Calculated properties

formula; symmetry; system; method; calculated band gap [eV]
Sc3InAl2N6; Amm2; on the lattice of Sc3InGa2N6; HSE; 1.87
trigonal Hg5Se5TeZn; P3, #143; under biaxial strain of +2% in the (0001) plane; BLYP; 0.00
orthorhombic nitrosyl chloride (NOCl); Pnma, #62; -; HSE06+D3(BJ); 2.73
monoclinic Br3C2N; P21/c, #14; P = 1.5 GPa; B3LYP; 4.75